Calculated properties

Formula  Symmetry  Functional  Result
Y2Hf2O7  C2/m  DFT-PBEsol  avg. distance from Y to its 6 NNs 2.272 angstrom
Y2AlSc4N7  C2/m  DFT-PBE  avg. distance from Y to its 6 NNs 2.353 angstrom; avg. distance from Al to its 6 NNs 2.224 angstrom